Computed values

When Ca3HfAs2F4 in No. 164 is calculated with r2SCAN, the energy of formation is -3.1 eV per atom.
When lead metagermanate (PbGeO3) in No. 148 is calculated with r²SCAN+rVV10, the energy of formation is -1.7 eV per atom.
When Bi2FeNb3O12 in No. 7 is calculated with r²SCAN+U, the energy of formation is -2.4 eV per atom.
When NaMo3O8 in No. 38 is calculated with r2SCAN, the energy of formation is -2.1 eV per atom.
We ran r2SCAN on AgCdAlTeSe2 in C2221 and found that its energy of formation is -0.6 eV per atom.
When Al2GeTe4 in No. 166 is calculated with HSE06+D3, the energy of formation is -0.3 eV per atom.
When Fe5F18 in No. 162 is calculated with r²SCAN+U, the energy of formation is -2.3 eV per atom.
We ran r²SCAN+rVV10 on PbInSeI in Pmmn and found that its energy of formation is -0.5 eV per atom.
We ran r2SCAN on Ba2Fe4OS5 in Pmm2 and found that its energy of formation is -1.3 eV per atom.
We ran r2SCAN on Ca3Zn4ON4 in R-3m and found that its energy of formation is -1.0 eV per atom.
We ran r²SCAN+rVV10 on schafarzikite-type zinc antimonite and found that its energy of formation is -1.5 eV per atom.
We ran r2SCAN on Cu3Al13O26H10 in No. 166 and found that its energy of formation is -2.4 eV per atom.
When TaCoGe in No. 216 is calculated with r2SCAN, the energy of formation is -0.5 eV per atom.
When MnPd6Tl in I4mm is calculated with r2SCAN, the energy of formation is -0.3 eV per atom.
We ran r2SCAN on ZnAl2GeN4 in No. 82 and found that its energy of formation is -1.0 eV per atom.
When PtGe4As2 in Pnma (no spin) is calculated with r2SCAN, the energy of formation is 0.0 eV per atom.